LDA gives beta-quartz SiO2 (under biaxial strain of +2% in the (11-20) plane) a strain energy of 6.963 meV/atom and a mean in-plane normal stress in the tension-positive convention of 4.213 GPa.

r²SCAN predicts that InAlAs2 in P3m1, #156 has a lattice constant a of 4.151 Å, a unit cell dimension c of 6.847 Å, a ρ of 4.740 g/cc and an average distance from each atom to its closest neighbor of 2.504 Å.